We ran PET-OMat-S (machine-learned potential) on a neutral Sb vacancy (4-fold site) in La2ZrRh4Sb3 [P-4m2] (30-atom cell, from the pure elements) and found that its formation energy is 3.71 eV.